DFT results

4H-Ag, tin at a substitutional site (Sn_Ag) (site 1 of 2), 1 in 36; HSE06 (remark: doubtful); density of states within about 0.4 eV of the Fermi level 0.226 states/eV per atom